DFT results

Crystal, Space group, System, Method, Result, experiment
ordered RbGa₀.₅Al₀.₅Sn₂, P2₁, temperature: 300, DFT (r2SCAN), "lattice thermal conductivity along the c axis at room temperature (BTE, r2SCAN) 0.98 W/(m K)", -
OsMo₂Te₄, P1̄, "temperature: 300, grain: 20", r2SCAN+rVV10, "lattice thermal conductivity along the c axis at room temperature (BTE, r2SCAN) 7.69 W/(m K)", -
post-perovskite calcium stannate, -, temperature: 300, DFT (r2SCAN), "lattice thermal conductivity along the c axis at room temperature (BTE, r2SCAN) 11.38 W/(m K); lattice heat conductivity over linear thermal expansivity (λ_lat/α) at room temperature with the r2SCAN functional 1.40 MW/m", "CaSnO3 (Pnma): thermal conductivity = 0.03 W/(cm K) (ceramic, 337.4 K, sample density 5.08 g/cm3, water absorption 0.57%, longitudinal heat flow)"
Ca₂AlSbO₆, P2₁/c, temperature: 300, DFT (r2SCAN), "lattice thermal conductivity along the c axis at room temperature (BTE, r2SCAN) 8.32 W/(m K)", -
BePO₂N, Cm, temperature: 300, DFT (r2SCAN), "lattice thermal conductivity along the c axis at room temperature (BTE, r2SCAN) 48.19 W/(m K)", -
MgZn3O4, P-43m, temperature: 300, DFT (r2SCAN), "lattice thermal conductivity along the c axis at room temperature (BTE, r2SCAN) 34.42 W/(m K)", -
BaZn₂(AsO₄)₂, R3̄, temperature: 300, DFT (r2SCAN), "lattice thermal conductivity along the c axis at room temperature (BTE, r2SCAN) 1.35 W/(m K)", -
rhombohedral bismuth triiodide, -, temperature: 300, r2SCAN+rVV10, "lattice thermal conductivity along the c axis at room temperature (BTE, r2SCAN) 0.33 W/(m K)", -
ordered Ga₀.₅Al₀.₅BO₃, R3̄, "temperature: 300, grain: 20", DFT (r2SCAN), "lattice thermal conductivity along the c axis at room temperature (BTE, r2SCAN) 19.61 W/(m K)", -
CdZnS2, P-4m2, temperature: 300, r2SCAN+rVV10, "lattice thermal conductivity along the c axis at room temperature (BTE, r2SCAN) 12.30 W/(m K)", -
NaLuMg6S8, P-3m1, temperature: 300, DFT (r2SCAN), "lattice thermal conductivity along the c axis at room temperature (BTE, r2SCAN) 2.00 W/(m K)", -
PdPt₄S₅, Cccm, temperature: 300, DFT (r2SCAN), "lattice thermal conductivity along the c axis at room temperature (BTE, r2SCAN) 44.74 W/(m K)", -
ScGa₃HO₅, C2/m, temperature: 300, DFT (r2SCAN), "lattice thermal conductivity along the c axis at room temperature (BTE, r2SCAN) 7.61 W/(m K)", -
Sc2Pt2BiSb, P-4m2, "temperature: 300, grain: 50", DFT (r2SCAN), "lattice thermal conductivity along the c axis at room temperature (BTE, r2SCAN) 9.57 W/(m K); bulk-normalised phonon thermal conductivity κ_ph/κ_ph,bulk at grain size d = 50 nm and T = 300 K (r2SCAN) 39 %", -
Cu₃Au₃Nb₂Te₈, R3m, temperature: 300, DFT (r2SCAN), "lattice thermal conductivity along the c axis at room temperature (BTE, r2SCAN) 2.07 W/(m K)", -
Cu₂BeSiS₄, I4̄, temperature: 300, DFT (r2SCAN), "lattice thermal conductivity along the c axis at room temperature (BTE, r2SCAN) 8.51 W/(m K)", -
Be₂PoSe, I4̄2d, temperature: 300, DFT (r2SCAN), "lattice thermal conductivity along the c axis at room temperature (BTE, r2SCAN) 27.41 W/(m K); increase in κ_L from natural abundance to isotopically pure at room temperature in r2SCAN 9.9 %", -
ordered AgIn₀.₅Ga₀.₅Te₂, I4̄, temperature: 300, r2SCAN+rVV10, "lattice thermal conductivity along the c axis at room temperature (BTE, r2SCAN) 1.46 W/(m K)", -
ordered PbSn₀.₅Ge₀.₅Te₂, Cm, temperature: 300, r2SCAN+rVV10, "lattice thermal conductivity along the c axis at room temperature (BTE, r2SCAN) 0.82 W/(m K)", -
Cs₂NaP₃O₉, P2₁3, temperature: 300, DFT (r2SCAN), "lattice thermal conductivity along the c axis at room temperature (BTE, r2SCAN) 0.39 W/(m K)", -
alpha-cesium monoantimonide, -, temperature: 300, DFT (r2SCAN), "lattice thermal conductivity along the c axis at room temperature (BTE, r2SCAN) 0.20 W/(m K)", -
CaZrO₃ (calcium zirconate), R3̄, temperature: 300, DFT (r2SCAN), "lattice thermal conductivity along the c axis at room temperature (BTE, r2SCAN) 8.50 W/(m K)", CaZrO3 (Pnma): thermal conductivity = 4.6 W/(m K) (commercial dielectric ceramic grade)
ZnBe₄Se₅, I4̄, "temperature: 300, grain: 20", DFT (r2SCAN), "lattice thermal conductivity along the c axis at room temperature (BTE, r2SCAN) 25.36 W/(m K)", -
Ba₃Tb₄O₉, P2₁, temperature: 300, DFT (r2SCAN), "lattice thermal conductivity along the c axis at room temperature (BTE, r2SCAN) 1.10 W/(m K)", -